Calculated properties

The reaction [C4H9S]* + Mo(CO)6 → [C4H9S]Mo(CO)5* + CO at a full inhibitor layer of butanethiol (bound by BuSH → C4H9S* + ½ H2; 5.6 per nm²), less one molecule per cell, on clean TiN (100) facet (1.78 nm² surface unit cell) was studied in r²SCAN+rVV10 (remark: an unconfirmed saddle; the reference layer relaxed to a lower form), where its Mo–S distance between the reacting atoms in the transition state equals 3.39 Å and its Mo–C distance between the reacting atoms in the transition state equals 2.48 Å.